According to HSEsol, a neutral Sb vacancy (site 2 of 2) in AgAu2InSb2 (space group P-4m2) (24-atom cell) has a density of states within about 0.4 eV of the Fermi level of 0.311 states/eV per atom.

At the LDA level, a (110)-oriented surface of tetragonal TaRh2Al (space group P4/mmm) (10.2 Å film) shows a density of states within about 0.2 eV of the Fermi level of 0.680 states/eV per atom.